Task: estimate the DFT (PBEsol) result for a neutral Ir vacancy (next to 4 Al and 7 Cu) in Ir2Cu3Al3 (space group P3m1) (32-atom cell).
Answer: density of states within about 0.4 eV of the Fermi level 0.396 states/eV per atom

Task: estimate the HISS+SOC result for a sheet of BiSF (space group Pnma) (3 layers).
Answer: electron affinity 4.44 eV

Q: What does r2SCAN+rVV10+SOC give for La4PtAu2Pb (space group Cm)?
A: The density of states within about 0.4 eV of the Fermi level is 0.774 states/eV per atom.

Task: estimate the GAM result for a (100)-oriented Cd5S2Te3 surface (space group Imm2, orthorhombic) (t_film = 8.8 Å).
Answer: ionization energy 5.51 eV

Q: What does DFT (LDA) give for Te substituting for S (next to 2 S) in KTlS3 (space group Cc) (1 in 18)?
A: The calculated widest gap near the Fermi level is 0.653 eV and the calculated gap between filled and empty levels is 0.653 eV.

Task: estimate the hybrid DFT (HSE06) result for a (010)-oriented FeCo2B surface (space group Pnma, orthorhombic) (t_film = 6.5 Å).
Answer: net magnetic moment 1.54 μB/atom

Task: estimate the DFT (LDA) result for a (11-20)-oriented V4C2PS surface (space group P-6m2, hexagonal) (t_film = 4.6 Å).
Answer: density of states within about 0.2 eV of the Fermi level 0.708 states/eV per atom

Task: estimate the DFT (LDA) result for the (001) surface of rock-salt ScAs (space group Fm-3m) (8.1 Å film).
Answer: density of states within about 0.2 eV of the Fermi level 0.133 states/eV per atom